First-principles data

formula	symmetry	functional	remark	result
Co$_{3}$SnBi	Pnma	r2SCAN+rVV10	-	largest atomic moment 1.50 μB; magnetisation 0.59 T; size of the spin polarisation at Fermi level 53 %; lead of parallel spins over the best other order 9 meV per magnetic atom
BaNb$_{3}$O$_{6}$	Immm	DFT-r2SCAN	the magnetic order is undecided	largest atomic moment 0.09 μB; magnetisation 0.03 T; size of the spin polarisation at Fermi level 32 %